With LAK, we obtain for Zr6FeBi2 in P-62m a near-Fermi-level density of states (DOS, window half-width ≈ 0.2 eV) of 0.848 states/eV per atom. With mBEEF, we obtain for MnCoZn2 in No. 139 a near-Fermi-level density of states (DOS, window half-width ≈ 0.2 eV) of 0.275 states/eV per atom, a Fermi velocity averaged over the Fermi surface of 7.027 10⁵ m/s, a spin polarization near EF of -10.26 % and a maximum spin magnetic moment on a single atom of 3.643 μB. With DFT-r2SCAN, we obtain for anti-ReO3-type Na3N a near-Fermi-level density of states (DOS, window half-width ≈ 0.2 eV) of 0.671 states/eV per atom and a Fermi velocity averaged over the Fermi surface of 1.233 10⁵ m/s. Calculations on Zr2Zn3Al3 in No. 47 (+1.5% biaxial strain in the (100) plane, other dimensions held) with GAM yield a near-Fermi-level density of states (DOS, window half-width ≈ 0.2 eV) of 0.321 states/eV per atom, a ΔE vs. the undeformed cell of 5.398 meV atom⁻¹ and an average in-plane stress (tensile positive) of 3.727 GPa. Calculations on CeN in No. 225 (-0.5% biaxial strain in the (111) plane) with PBEsol+D3(BJ)+SOC yield a near-Fermi-level density of states (DOS, window half-width ≈ 0.2 eV) of 1.534 states/eV per atom and a Fermi velocity averaged over the Fermi surface of 1.863 10⁵ m/s. With PBEsol+SOC, we obtain for ScPd5Sb in P4/mmm a near-Fermi-level density of states (DOS, window half-width ≈ 0.2 eV) of 0.213 states/eV per atom. Calculations on Au7Ni2 in No. 162 with DFT-PBEsol (remark: doubtful: the average over energy may be far from the value at the Fermi level itself, and can even change the other way) yield a near-Fermi-level density of states (DOS, window half-width ≈ 0.2 eV) of 0.610 states/eV per atom. With revTPSS, we obtain for Au3Mg in No. 139 (+2% uniaxial strain along [001]) a near-Fermi-level density of states (DOS, window half-width ≈ 0.2 eV) of 0.302 states/eV per atom and a Fermi velocity averaged over the Fermi surface of 11.27 10⁵ m/s. With WC, we obtain for CsCl-type PtTi (at 16 GPa) a near-Fermi-level density of states (DOS, window half-width ≈ 0.2 eV) of 1.332 states/eV per atom and a Fermi velocity averaged over the Fermi surface of 4.165 10⁵ m/s. Calculations on Ti4N3O in Cmmm with DFT-r2SCAN yield a near-Fermi-level density of states (DOS, window half-width ≈ 0.2 eV) of 0.381 states/eV per atom. Calculations on a two-dimensional structure of TaSSe (+2% uniaxial strain along a shortest lattice vector) with DFT-r2SCAN yield a near-Fermi-level density of states (DOS, window half-width ≈ 0.2 eV) of 0.800 states/eV per atom, a ΔE vs. the undeformed cell of 4.063 meV atom⁻¹ and a uniaxial stress (tension positive) of 1.945 N/m. Calculations on Y4SbTe3S in Cm with DFT-HSE06 yield a near-Fermi-level density of states (DOS, window half-width ≈ 0.2 eV) of 0.221 states/eV per atom. With DFT-PBEsol, we obtain for Pb3Ge5 in R3m a near-Fermi-level density of states (DOS, window half-width ≈ 0.2 eV) of 0.371 states/eV per atom. With DFT-PBEsol, we obtain for U3Si in I4/mcm a near-Fermi-level density of states (DOS, window half-width ≈ 0.2 eV) of 2.096 states/eV per atom and a structural energy difference relative to the Fmmm form of 0.770 meV atom⁻¹. With SOGGA, we obtain for Cs2CrClBr5 in I4mm (+2.4% biaxial strain in the (001) plane, other dimensions held) a near-Fermi-level density of states (DOS, window half-width ≈ 0.2 eV) of 1.117 states/eV per atom, a spin polarization near EF of 72.33 %, a maximum spin magnetic moment on a single atom of 2.245 μB, a ΔE vs. the undeformed cell of 2.541 meV atom⁻¹ and an average in-plane stress (tensile positive) of 0.498 GPa. Calculations on La2NiVO6 in No. 148 (at 1.5 GPa) with r2SCAN+rVV10 (remark: doubtful: the run may have ended in a false, metastable or unconverged electronic or spin state) yield a near-Fermi-level density of states (DOS, window half-width ≈ 0.2 eV) of 0.467 states/eV per atom and a spin polarization near EF of -100 %. Calculations on zincblende TaN with TPSS yield a near-Fermi-level density of states (DOS, window half-width ≈ 0.2 eV) of 0.674 states/eV per atom, a Fermi velocity averaged over the Fermi surface of 3.968 10⁵ m/s and a total energy with respect to the WC structure type of 591.7 meV atom⁻¹. With vdW-DF-cx, we obtain for Au5Zn4Ge in No. 123 a near-Fermi-level density of states (DOS, window half-width ≈ 0.2 eV) of 0.223 states/eV per atom. With vdW-DF2, we obtain for Y2Ni2Zn in No. 71 (+2.25% shear strain between [100] and [010]) a near-Fermi-level density of states (DOS, window half-width ≈ 0.2 eV) of 0.709 states/eV per atom. With WC, we obtain for ZrPt5Cu2 in I4/mmm a near-Fermi-level density of states (DOS, window half-width ≈ 0.2 eV) of 0.494 states/eV per atom. Calculations on Fe2PtAu3Ir2 in No. 47 with v2-sregTM yield a near-Fermi-level density of states (DOS, window half-width ≈ 0.2 eV) of 0.847 states/eV per atom, a spin polarization near EF of -48.61 % and a maximum spin magnetic moment on a single atom of 3.220 μB. With DFT-HSE06, we obtain for UCoP2 in No. 139 a near-Fermi-level density of states (DOS, window half-width ≈ 0.2 eV) of 0.444 states/eV per atom, a spin polarization near EF of -9.36 % and a maximum spin magnetic moment on a single atom of 1.456 μB. Calculations on CoPtNi3Al3 in No. 38 with DFT-HSE06 yield a near-Fermi-level density of states (DOS, window half-width ≈ 0.2 eV) of 0.375 states/eV per atom. Calculations on Mn3CP in No. 63 with DFT-r2SCAN yield a near-Fermi-level density of states (DOS, window half-width ≈ 0.2 eV) of 0.442 states/eV per atom, a spin polarization near EF of -17.89 % and a maximum spin magnetic moment on a single atom of 2.749 μB.